First-principles data

crystal & symmetry & case & functional & remark & result \\
\hline
Ca$_{6}$IrAu$_{2}$ & #14 & Ir-193 Mossbauer data & DFT-r2SCAN & - & quadrupole splitting (Ir) 0.68 mm/s; field gradient Vzz (Ir) 4.32 ×10²¹ V/m²; field gradient's asymmetry (Ir) 0.32 \\
Ti$_{3}$Ta$_{3}$Ir$_{2}$ & #155 & Ir-193 Mossbauer data & DFT-r2SCAN & - & quadrupole splitting (Ir) -0.13 mm/s; field gradient Vzz (Ir) -0.86 ×10²¹ V/m²; field gradient's asymmetry (Ir) 0.00 \\
Co$_{2}$NiZnN & #123 & - & r²SCAN with spin–orbit coupling & - & orbital moments (spins along c, Co) 0.023 μB; orbital moments (spins along a, Ni) -0.005 μB \\
Hf$_{4}$MnIr$_{2}$ & #166 & - & DFT-r2SCAN & - & quadrupole coupling size (Ir) 13.3 MHz; highest NQR line (Ir) 6.65 MHz \\
V$_{6}$Cr$_{5}$Ga & #71 & - & r²SCAN with spin–orbit coupling & - & magnetic anisotropy constant 0.024 MJ/m³; magnetic anisotropy energy 0.0021 meV per magnetic atom \\
MgCoIn & #47 & - & r²SCAN with spin–orbit coupling & - & magnetic anisotropy constant 0.26 MJ/m³; magnetic anisotropy energy 0.095 meV per magnetic atom \\
Hf2MoIr & P4/mmm & 193Ir Mössbauer spectrum & DFT-r2SCAN & - & quadrupole splitting (Ir) -3.61 mm/s; field gradient Vzz (Ir) -23.4 ×10²¹ V/m²; field gradient's asymmetry (Ir) 0.00 \\
ilmenite-type LiNbO3 & R-3 & interstitial O & r²SCAN with HSE06 band edges & - & transition level above valence band (+3/+2) 1.18 eV \\
monoclinic HfO$_{2}$ & #14 & barium–carbon complex (BaHf–CO) & DFT-r2SCAN & - & transition level above valence band (+2/+1) 2.45 eV \\
BaMnIrP2 & I-4m2 & - & DFT-r2SCAN & - & Neel temperature 340 K; magnon bandwidth 155 meV \\
B-Ta$_{2}$O$_{5}$ & - & iridium substitutional on tantalum (IrTa) & r²SCAN with HSE06 band edges & - & emission width at 300 K (hole capture at charge -1) 0.58 eV \\
Gd$_{3}$Os$_{4}$Ge$_{13}$ & #223 & - & DFT-r2SCAN & - & field gradient Vzz (Os) 4.71 ×10²¹ V/m²; field gradient's asymmetry (Os) 0.00 \\
SrAuZn$_{3}$ & #107 & - & DFT-r2SCAN & - & field gradient Vzz (Au) -9.26 ×10²¹ V/m²; field gradient's asymmetry (Au) 0.00 \\
CrSe$_{3}$ & #11 & - & r²SCAN with spin–orbit coupling & - & magnetic anisotropy constant 0.14 MJ/m³; magnetic anisotropy energy 0.077 meV per magnetic atom \\
a-Ca$_{0.9}$Pr$_{0.1}$O$_{1.05}$/GaN & - & - & DFT-r2SCAN & a learned potential made the glass & insulator density 3.414 g/cm³; insulator's optical permittivity 3.483 \\
K$_{3}$NaTh$_{2}$O$_{6}$ & #15 & vanadium substitutional on thorium, 4e site at (0, 0.25, 0.25), most favorable growth conditions for the defect & r²SCAN with HSE06 band edges & - & formation energy with Fermi level at valence band top (charge +1) 0.01 eV; formation energy with Fermi level at valence band top (charge 0) 2.68 eV; formation energy with Fermi level at valence band top (charge -1) 6.26 eV; formation energy with Fermi level at valence band top (charge -2) 10.76 eV \\